FeMoN2 (space group P63mc) by DFT-r2SCAN -> volume 9.7 Å³/atom